Calculations on the (110) surface of HfOs (space group Pm-3m) with PET-MAD, on a structure that it relaxed and DFT didn't yield an adsorption energy of atomic nitrogen with the structure optimized and evaluated by a machine-learning potential of -1.47 eV. With r2SCAN, we obtain for PaPO (space group P4/nmm) a magnetization M of 0.00 μ_B/atom. Calculations on AgTi2NbS6 (space group R-3) with r2SCAN+rVV10 yield an average volume per atom of 19.3 Å3/atom. Calculations on the (111) surface plane of LiPd2Pb (space group Fm-3m) with PBE yield an E_vac − E_F of 3.25 eV.